1. bilayer of GaSe-type In2SeTe (Se-In-In-Te from the bottom) in AbbA BaaB stacking, stacking order: bottom → top, anions: uppercase: LDA (remark: not checked against measurements) energy of the valence band top measured from the vacuum level above -5.273 eV, energy of the conduction band bottom with the top-side vacuum level set to zero -4.462 eV
2. corundum (aluminum oxide), As_O, total magnetic moment 1 μB for q = +4 and 0 μB for q = +3: DD-r2SCAN (remark: it has rearranged away from the named sites; an unsure charge correction; such barriers missed their lab check, and real ones can be far lower) classical hole capture barrier at charge +3 from the configuration coordinate diagram 1.49 eV, Marcus activation energy for hole capture by the defect in charge state +3 0.85 eV
3. hexagonal lanthana, Si_La, spin state with total moment 1 μB for defect charge 0 and 0 μB for defect charge -1, metastable form of the defect at charge -1: HISS (remark: one charge is never the lowest (negative U); depends on the cell's size; the host also self-traps holes; such values missed their lab check) vertical optical emission energy, defect to valence band, charge -1 before capture 4.74 eV
4. bare β-Ga2O3 (010) surface, W atom (in F5W; bonded to 5 F, and to 2 O of the surface) of reacted WF6 (split into F5W (on Ga and O) and F (on Ga)), coverage 0.73 × 10¹⁴ cm⁻²: r2SCAN+rVV10 (remark: the surface is metastable, as it has a lower form; other products may be lower) shortest W–F bond 1.83 angstrom, length of the longest tungsten–fluorine bond 2.28 angstrom, minimum adsorbate–substrate bond length d(W–O) 1.81 angstrom, maximum bond length r_max(W–O_surf) 1.97 angstrom, height above the topmost non-hydrogen atom of the adsorbate-free surface 1.6 angstrom